DFT results

Within mBEEF, Al<sub>8</sub>AsIn<sub>2</sub>N<sub>8</sub>Sb in P-4, no. 81 (remark: doubtful: it includes the strain energy of another functional's geometry) is found to have an excess enthalpy over a mechanical mixture of I-4 InAl<sub>4</sub>N<sub>4</sub>As and I-4 InAl<sub>4</sub>N<sub>4</sub>Sb of 6.185 meV/atom.